transition-state theory on rev-vdW-DF2//r2SCAN+rVV10 gives the reaction HfCp(NMe2)3 → C11H22HfN3* + H* (by C-H scission; HfCp(NMe2)3 = (cyclopentadienyl)tris(dimethylamido)hafnium) at a full inhibitor layer of 1-hexyne (bound by BuCCH → C6H9* + ½ H2; 5.4 per nm²) on bare tungsten(110) (in-plane cell area 1.48 nm², pressure of the gas 10 Pa) (remark: not checked against measurements; from a constrained structure, not a true saddle; with estimated vibrations) an Arrhenius parameter Ea for the rate constant from the adsorbed state at 250 °C of 5.31 eV, a log10 of the surface reaction rate constant relative to the adsorbed state, k in s⁻¹, T = 250 °C of -42.9 and a log10 of the reactive sticking coefficient at 250 °C of -58.0.
transition-state theory on rev-vdW-DF2//r2SCAN+rVV10 predicts that the reaction O-H* + GaMe3 → O-GaMe2* + CH4 (GaMe3 = trimethylgallium) at a full inhibitor layer of aniline (bound by aniline + OH* → C6H6N* + H2O; 4.5 per nm²), less one molecule per cell, on amorphous Al2O3 surface bearing 7.2 OH groups per nm² (in-plane cell area 1.11 nm², pressure of the gas 10 Pa) (remark: not checked against measurements; a higher saddle may lie on the way; one patch of a glass that a learned potential made; the slab has a lower form; with estimated vibrations) has an Arrhenius parameter Ea for the rate constant from the adsorbed state at 250 °C of 1.19 eV, a log10 of the surface reaction rate constant relative to the adsorbed state, k in s⁻¹, T = 250 °C of -2.9, a decadic logarithm of the reverse reaction rate constant, k in s⁻¹, at 250 °C of -4.1 and a log10 of the reactive sticking coefficient at 250 °C of -12.7.
transition-state theory on optB88-vdW//r2SCAN+rVV10 predicts that the reaction Ru(EtCp)2 → C14H17Ru* + H* (by C-H scission; Ru(EtCp)2 = bis(ethylcyclopentadienyl)ruthenium) at a full inhibitor layer of benzenethiol (bound by PhSH → C6H5S* + ½ H2; 5.4 per nm²), less one molecule per cell, on bare copper(111) (in-plane cell area 1.48 nm², pressure of the gas 10 Pa) (remark: not checked against measurements; an unconfirmed saddle; the inhibitors move aside, over an unknown barrier; with estimated vibrations) has an Arrhenius parameter Ea for the rate constant from the adsorbed state at 250 °C of 2.71 eV, a log10 of the surface reaction rate constant relative to the adsorbed state, k in s⁻¹, T = 250 °C of -12.3, a decadic logarithm of the reverse reaction rate constant, k in s⁻¹, at 250 °C of 11.3 and a log10 of the reactive sticking coefficient at 250 °C of -24.4.
transition-state theory on rev-vdW-DF2//r2SCAN+rVV10 predicts that the reaction [C5HF6O2]* + Ru(tmm)(CO)3 → [C5HF6O2]Ru(tmm)(CO)2* + CO (Ru(tmm)(CO)3 = tricarbonyl(trimethylenemethane)ruthenium) at a full inhibitor layer of hexafluoroacetylacetone (enol) (bound by Hhfac + NH2* → C5HO2F6* + NH3; 1.7 per nm²) on amorphous Si3N4 with 4.3×10¹⁴ cm⁻² NH2 and 4.3×10¹⁴ cm⁻² NH (in-plane cell area 1.16 nm², pressure of the gas 10 Pa) (remark: not checked against measurements; its edge-sharing tetrahedra may be unusually reactive; one patch of a glass that a learned potential made; the slab has a lower form; with estimated vibrations) has an Arrhenius parameter Ea for the rate constant from the adsorbed state at 250 °C of 2.19 eV, a log10 of the surface reaction rate constant relative to the adsorbed state, k in s⁻¹, T = 250 °C of -7.6, a decadic logarithm of the reverse reaction rate constant, k in s⁻¹, at 250 °C of 8.8 and a log10 of the reactive sticking coefficient at 250 °C of -22.1.
transition-state theory on HSE06-D3(BJ)//r2SCAN+rVV10 gives the reaction C4H12NSi* + H2 → C4H13NSi + H* at a full inhibitor layer of bis(dimethylamino)dimethylsilane (bound by SiMe2(NMe2)2 + H* → SiC4H12N* + C2H7N; 2.3 per nm²) on hydroxylated ZrO2(-111) in the monoclinic phase, with 4.5 bridging OH/nm² (in-plane cell area 1.33 nm², pressure of the gas 10 Pa) (remark: r2SCAN+rVV10 missed its lab check on layers' densities and losses; a higher saddle may lie on the way) an Arrhenius parameter Ea for the rate constant from the adsorbed state at 250 °C of 1.77 eV, a log10 of the surface reaction rate constant relative to the adsorbed state, k in s⁻¹, T = 250 °C of -5.5 and a log10 of the reactive sticking coefficient at 250 °C of -19.6.
transition-state theory on HSE06-D3(BJ)//r2SCAN+rVV10 gives the reaction O-H* + WCl5 → O-WCl4* + HCl on methylated a-SiO2 slab modeling SiOCH, bearing 2.8 Si-CH3 groups and 1.4 OH groups per nm² (in-plane cell area 1.45 nm², pressure of the gas 10 Pa) (remark: r2SCAN+rVV10 missed its lab check on sticking probabilities; one patch of a glass that a learned potential made; the slab may have a lower form) an Arrhenius parameter Ea for the rate constant from the adsorbed state at 250 °C of 0.51 eV, a log10 of the surface reaction rate constant relative to the adsorbed state, k in s⁻¹, T = 250 °C of 7.5, a decadic logarithm of the reverse reaction rate constant, k in s⁻¹, at 250 °C of 8.3 and a log10 of the reactive sticking coefficient at 250 °C of -1.3.
transition-state theory on HSE06-D3(BJ)//r2SCAN+rVV10 gives the reaction O-H* + GaMe3 → O-GaMe2* + CH4 (GaMe3 = trimethylgallium) on amorphous HfO2 surface bearing 6.7 OH groups per nm² (in-plane cell area 1.19 nm², pressure of the gas 10 Pa) (remark: r2SCAN+rVV10 missed its lab check on sticking probabilities; one patch of a glass that a learned potential made) an Arrhenius parameter Ea for the rate constant from the adsorbed state at 250 °C of 0.54 eV, a log10 of the surface reaction rate constant relative to the adsorbed state, k in s⁻¹, T = 250 °C of 6.9, a decadic logarithm of the reverse reaction rate constant, k in s⁻¹, at 250 °C of -6.0 and a log10 of the reactive sticking coefficient at 250 °C of -0.4.
transition-state theory on optB88-vdW//r2SCAN+rVV10 predicts that the reaction HfCl4 → HfCl3* + Cl* at a full inhibitor layer of aniline (bound by aniline → C6H6N* + ½ H2; 1.9 per nm²) on bare ruthenium(0001) (in-plane cell area 1.57 nm², pressure of the gas 10 Pa) (remark: not checked against measurements; with estimated vibrations) has an Arrhenius parameter Ea for the rate constant from the adsorbed state at 250 °C of 0.06 eV, a log10 of the surface reaction rate constant relative to the adsorbed state, k in s⁻¹, T = 250 °C of 12.5, a decadic logarithm of the reverse reaction rate constant, k in s⁻¹, at 250 °C of 10.6 and a log10 of the forward rate per site in s⁻¹ at 250 °C, ignoring the reverse reaction of 4.1.
transition-state theory on HSE06-D3(BJ)//r2SCAN+rVV10 predicts that the reaction O-H* + Mo(cht)(CO)3 → O-Mo(CO)3(cht·H)* (Mo(cht)(CO)3 = tricarbonyl(cycloheptatriene)molybdenum) on amorphous Ta2O5 with 4.7 OH per nm² (1.27 nm² cell, gas at 10 Pa) (remark: r2SCAN+rVV10 missed its lab check on sticking probabilities; one patch of a glass that a learned potential made; the saddle may be that of another motion; the slab has a lower form; with estimated vibrations) has an Arrhenius parameter Ea for the rate constant from the adsorbed state at 250 °C of 1.45 eV, a log10 of the surface reaction rate constant relative to the adsorbed state, k in s⁻¹, T = 250 °C of -1.2, a decadic logarithm of the reverse reaction rate constant, k in s⁻¹, at 250 °C of 5.1 and a log10 of the forward rate per site in s⁻¹ at 250 °C, ignoring the reverse reaction of -1.5.
transition-state theory on rev-vdW-DF2//r2SCAN+rVV10 gives the reaction RuO4 → RuO3* + O* at a full inhibitor layer of butanal (bound by butanal → C4H7O* + ½ H2; 5.6 per nm²) on clean (100)-oriented TiN surface (in-plane cell area 1.78 nm², pressure of the gas 10 Pa) (remark: not checked against measurements; a higher saddle may lie on the way; each molecule is taken to wait as the bound ion; from a constrained structure, not a true saddle; its electronic state is in doubt; the adsorbed precursor is ionized, so this holds only at about one per cell; the inhibitors move aside, over an unknown barrier; the top may be a constrained point on the way into the layer; with estimated vibrations) an Arrhenius parameter Ea for the rate constant from the adsorbed state at 250 °C of 0.92 eV and a log10 of the surface reaction rate constant relative to the adsorbed state, k in s⁻¹, T = 250 °C of 3.2.
transition-state theory on rev-vdW-DF2//r2SCAN+rVV10 predicts that the reaction HfCl4 → HfCl3* + Cl* at a full inhibitor layer of pyridine (bound by pyridine → C5H4N* + ½ H2; 4.6 per nm²) on bare molybdenum(110) (in-plane cell area 1.54 nm², pressure of the gas 10 Pa) (remark: not checked against measurements; with estimated vibrations) has an Arrhenius parameter Ea for the rate constant from the adsorbed state at 250 °C of 1.27 eV, a log10 of the surface reaction rate constant relative to the adsorbed state, k in s⁻¹, T = 250 °C of 0.9 and a log10 of the forward rate per site in s⁻¹ at 250 °C, ignoring the reverse reaction of -10.3.
transition-state theory on rev-vdW-DF2//r2SCAN+rVV10 gives the reaction C2H3O2* + H2O → AcOH + OH* at a full inhibitor layer of acetic acid (bound by AcOH + OH* → C2H3O2* + H2O; 3.4 per nm²) on amorphous WO3 with 4.1 OH per nm² (a model of tungsten's native oxide) (1.46 nm² cell, gas at 10 Pa) (remark: r2SCAN+rVV10 missed its lab check on layers' densities and losses; a higher saddle may lie on the way; one patch of a glass that a learned potential made; other bonds change too) an Arrhenius parameter Ea for the rate constant from the adsorbed state at 250 °C of 1.73 eV, a log10 of the surface reaction rate constant relative to the adsorbed state, k in s⁻¹, T = 250 °C of -3.9 and a decadic logarithm of the reverse reaction rate constant, k in s⁻¹, at 250 °C of -5.6.